First-principles data

When La2CdO2 (space group I4/mmm) (on the lattice of La2ZnO2) is calculated with PET-OMat-S (machine-learned potential) (remark: without LO-TO splitting), the ω_max(Γ) is 384 1/cm.
We ran HSE06+D3 on monoclinic ordered MgBr0.5I1.5 (space group Pm) (under uniaxial strain of -1.5% in the [010] direction) (remark: without LO-TO splitting) and found that its ω_max(Γ) is 278 1/cm.
We ran DFT-PBEsol on tetragonal GaHg3Sr (space group I4mm) (under uniaxial strain of +1.5% in the [100] direction) (remark: without LO-TO splitting) and found that its ω_max(Γ) is 179 1/cm.
We ran DFT-PBEsol on hexagonal B2Cu3Y (space group P6/mmm) (remark: without LO-TO splitting) and found that its ω_max(Γ) is 455 1/cm.